Computed values

## scandium aluminate (R3c), -1.6% biaxial strain in the (0001) plane
optB86b-vdW results
calculated lowest direct bandgap: 4.950 eV